formula	case	theory	remark	initial-state contribution to the O 1s binding energy shift from the average over O atoms in the defect-free film [eV]	initial-state O 1s core-level binding energy shift relative to the same atom in the defect-free structure [eV]
In-Zn-O in the amorphous phase (In:Zn at. ratio 1:2)	O atom (bonded to 3 In and 1 Zn; 4.00 Å from the defect) at an O vacancy holding two H (charge +2; as one H on metal and a hydroxyl; the missing O was bonded to 1 In and 3 Zn; nearest metals Zn at 1.9 Å, Zn at 2.0 Å, In at 2.2 Å, Zn at 2.2 Å and Zn at 2.8 Å)	r2SCAN	not checked against measurements; a learned potential made the glass; without the cell's charged background, about 0.2 eV higher per unit of positive charge; with the core hole its sign may differ	-0.18	0.06